First-principles data

* Fe4PtNi (P6/mmm): PBEsol (remark: doubtful) magnetocrystalline anisotropy energy (MAE, easy axis positive) -0.418 meV/atom, MCA energy density (+ easy axis, − easy plane) -5.864 MJ/m³
* MoCo4Pt (F-43m, #216), (001)-plane biaxial strain: +3%: PBEsol (remark: doubtful) magnetocrystalline anisotropy energy (MAE, easy axis positive) -0.082 meV/atom, MCA energy density (+ easy axis, − easy plane) -1.101 MJ/m³
* FeCoPtPd (Pmmm, #47): PBEsol (remark: doubtful) magnetocrystalline anisotropy energy (MAE, easy axis positive) -0.362 meV/atom, MCA energy density (+ easy axis, − easy plane) -4.444 MJ/m³
* iron platinum (R-3m, #166): PBEsol (remark: doubtful) magnetocrystalline anisotropy energy (MAE, easy axis positive) 0.462 meV/atom, MCA energy density (+ easy axis, − easy plane) 5.484 MJ/m³ [experimental value: FePt (face-centered tetragonal, P4/mmm): magnetic anisotropy constant = 7 MJ/m³]
* CrPt2 (I4/mmm, #139): PBEsol (remark: doubtful) magnetocrystalline anisotropy energy (MAE, easy axis positive) -0.475 meV/atom, MCA energy density (+ easy axis, − easy plane) -5.446 MJ/m³
* CaCoSb2 (P4/nmm, #129), at a pressure of 4 GPa: LDA (remark: doubtful: differences from other cells or methods may come from unequal k-meshes, smearings or other settings) magnetocrystalline anisotropy energy (MAE, easy axis positive) 0.009 meV/atom, MCA energy density (+ easy axis, − easy plane) 0.073 MJ/m³
* BaCo2Si (P6_3/mmc, #194), (0001)-plane biaxial strain: -3.6%, cell clamped out of plane: PBEsol (remark: doubtful) magnetocrystalline anisotropy energy (MAE, easy axis positive) -0.024 meV/atom
* CoPt2Ni (P4/mmm, #123): WC (remark: doubtful) magnetocrystalline anisotropy energy (MAE, easy axis positive) 0.830 meV/atom, MCA energy density (+ easy axis, − easy plane) 10.21 MJ/m³
* MnNiS2 (R-3m): PBEsol (remark: doubtful) magnetocrystalline anisotropy energy (MAE, easy axis positive) -0.043 meV/atom, MCA energy density (+ easy axis, − easy plane) -0.478 MJ/m³
* FeCo2PtN (P4/mmm, #123), (001)-plane biaxial strain: +2%: PBEsol (remark: doubtful) magnetocrystalline anisotropy energy (MAE, easy axis positive) -0.030 meV/atom, MCA energy density (+ easy axis, − easy plane) -0.438 MJ/m³
* L12 FePt3 (Pm-3m, #221), (001)-plane biaxial strain: -1.6%: PBEsol (remark: not the ground state; doubtful) magnetocrystalline anisotropy energy (MAE, easy axis positive) 0.221 meV/atom, MCA energy density (+ easy axis, − easy plane) 2.503 MJ/m³, mL (most magnetic element) 0.079 Bohr magnetons [experimental value: FePt3 (chemically disordered, Fm-3m): magnetic anisotropy constant = 0.006 MJ/m³ (film, uniaxial Ku, disordered by ion irradiation)]
* CoPt3 (Cmmm, #65): PBEsol (remark: doubtful) magnetocrystalline anisotropy energy (MAE, easy axis positive) 0.044 meV/atom, MCA energy density (+ easy axis, − easy plane) 0.502 MJ/m³ [experimental value: Co0.25Pt0.75 (alloy, disordered fcc, Fm-3m): magnetic anisotropy constant = 0.25 MJ/m³ (perpendicular anisotropy energy, (111)-textured 200 Å-class film grown at 200 °C on Pt underlayer)]
* TiMn2Fe5 (I4/mmm, #139), at a pressure of 10 GPa: LDA (remark: doubtful) magnetocrystalline anisotropy energy (MAE, easy axis positive) 0.015 meV/atom, MCA energy density (+ easy axis, − easy plane) 0.235 MJ/m³, mL (most magnetic element) 0.023 Bohr magnetons
* MnRu3Al2 (P4/mmm, #123): LDA (remark: not the ground state; doubtful) magnetocrystalline anisotropy energy (MAE, easy axis positive) -0.015 meV/atom, MCA energy density (+ easy axis, − easy plane) -0.188 MJ/m³
* CuFeBi (P4/nmm), +1.6% uniaxial strain along [001], other dimensions held: LDA (remark: doubtful) magnetocrystalline anisotropy energy (MAE, easy axis positive) -0.306 meV/atom, MCA energy density (+ easy axis, − easy plane) -2.990 MJ/m³
* Mn2FePb3 (Cmmm, #65), constrained to the Mn2FeSn3 lattice: PBEsol (remark: doubtful) magnetocrystalline anisotropy energy (MAE, easy axis positive) 0.502 meV/atom, MCA energy density (+ easy axis, − easy plane) 4.574 MJ/m³
* zinc-blende manganese(II) telluride, (111)-plane biaxial strain: -1.5%: LDA (remark: doubtful) magnetocrystalline anisotropy energy (MAE, easy axis positive) 0.100 meV/atom
* Sc2FeCo3 (R-3m, #166), (0001)-plane biaxial strain: -1.6%: LDA (remark: doubtful) magnetocrystalline anisotropy energy (MAE, easy axis positive) -0.028 meV/atom, MCA energy density (+ easy axis, − easy plane) -0.367 MJ/m³, mL (most magnetic element) 0.044 Bohr magnetons, strain energy per atom 6.334 meV/atom, ⟨σ∥⟩ (tension positive) -5.058 GPa
* YFe2Ge2 (I4/mmm, #139): PBEsol (remark: doubtful) magnetocrystalline anisotropy energy (MAE, easy axis positive) -0.061 meV/atom, MCA energy density (+ easy axis, − easy plane) -0.633 MJ/m³
* TaCo (Pm-3m, #221), (001)-plane biaxial strain: -1%: PBEsol (remark: not the ground state; doubtful) magnetocrystalline anisotropy energy (MAE, easy axis positive) 0.262 meV/atom, ⟨σ∥⟩ (tension positive) 0.923 GPa
* MnAu5Ag2 (I4/mmm, #139): PBEsol (remark: doubtful) magnetocrystalline anisotropy energy (MAE, easy axis positive) -0.126 meV/atom, MCA energy density (+ easy axis, − easy plane) -1.224 MJ/m³
* VCrPt6 (P4/mmm, #123): PBEsol (remark: doubtful) magnetocrystalline anisotropy energy (MAE, easy axis positive) -0.029 meV/atom
* Ru2RhCo4Ni (P4/mmm, #123): PBEsol (remark: doubtful) magnetocrystalline anisotropy energy (MAE, easy axis positive) -0.077 meV/atom, MCA energy density (+ easy axis, − easy plane) -1.084 MJ/m³
* NbCoSe2 (P-4m2, #115): rVV10 (remark: doubtful) magnetocrystalline anisotropy energy (MAE, easy axis positive) -0.045 meV/atom